crystal  space group  system  method  result
NbWCo4  #164  neutral interstitial O atom, simulation box of 36 atoms  GGA-PBEsol  density of electronic states g(E) within roughly 0.4 eV on either side of the Fermi level 1.353 states/eV per atom
Ti4Pd4Zn  #139  neutral Zn-on-Ti antisite, simulation box of 27 atoms  optB88-vdW  density of electronic states g(E) within roughly 0.4 eV on either side of the Fermi level 0.941 states/eV per atom
YCuMnGe2  I-4m2  neutral Ge-on-Cu antisite, 25-atom cell  HSE  density of electronic states g(E) within roughly 0.4 eV on either side of the Fermi level 0.245 states/eV per atom; spin polarization around the Fermi energy -15.36 %; total magnetic moment per cell 18.48 μ_B; maximum atom-resolved spin moment 3.925 μ_B
TlYbS2  R-3m  -  TM  density of electronic states g(E) within roughly 0.4 eV on either side of the Fermi level 0.508 states/eV per atom